Calculations on Hg substituting for Zn in ScZr2Rh4Zn (R-3m) (1 in 4) with r2SCAN yield a lattice constant a of 4.527 Å, a lattice constant c of 22.24 Å, a mean distance from the doped site to its 14 nearest neighbours of 2.982 Å and a change in volume per atom of 1.060 %.
Calculations on the (112̄0) surface of MoW₂TaP₄ (P6̄m2, #187) (8.1 Å slab) with HSE06 (remark: doubtful: it includes the strain energy of another functional's geometry) yield a surface energy of 2.76 J/m2.
Calculations on Cd substituting for La in hexagonal La2O3 (P-3m1) (1 in 18) with PBEsol yield a substitution energy of 7.83 eV.
With PBEsol, we obtain for AgCuCd₂Ti₈ (Pmm2, #25) a transverse speed of sound in a polycrystal of 2.450 km/s and an elastic Debye temperature of 321.1 K.
With HISS, we obtain for the (112̄0) surface of SnAlS₂ (R3̄m, #166) (3.5 Å slab) (remark: doubtful: it includes the strain energy of another functional's geometry) a surface energy of 0.24 J/m2.
Calculations on the (110) surface of Fe₃MnHf₄ (P4/mmm, #123) (4.4 Å slab) with r2SCAN yield a magnetic moment of 0.71 μB/atom.
Calculations on Ni₂CoV₂Si₄ (P3m1, #156) with HSE06 (remark: doubtful: it includes the strain energy of another functional's geometry) yield a formation energy of -0.17 eV/atom.
Calculations on the (110) surface of Au₄VHf (P4/mmm, #123) (7.4 Å slab) with r2SCAN yield a density of states within about 0.2 eV of the Fermi level of 0.494 states/eV per atom, a spin polarisation near the Fermi level of -17.33 % and a largest spin moment on one atom of 2.411 μB.